Simulation summary

Crystal & Space group & Case & Method & Remark & Highest phonon wavenumber at q = 0 (without LO–TO splitting) [cm-1] \\
\hline
Ag$_{2}$Ti & P6/mmm & - & PBEsol & without LO-TO splitting & 199 \\
Hg$_{2}$Mg$_{3}$Te$_{5}$ & R3m & at 2 gigapascals & PBEsol & without LO-TO splitting & 282 \\
YLaSbTe & R3m & - & MACE-MPA-0 (machine-learned potential) & without LO-TO splitting & 145 \\
SnMg3O4 & P-4m2 & - & AM05 & without LO-TO splitting & 600 \\
LaBa$_{3}$ & P$\bar{6}$m2 & - & PBEsol & without LO-TO splitting & 94 \\
Mo$_{4}$CrNb$_{3}$ & P4/mmm & - & r2SCAN & without LO-TO splitting & 309 \\
Ir$_{2}$CaAs$_{2}$ & I4/mmm & in the SrIr$_{2}$As$_{2}$ lattice & HSE06 & without LO-TO splitting & 265 \\
Al$_{3}$Cu$_{4}$Ti & I4/mmm & - & r2SCAN & without LO-TO splitting & 339 \\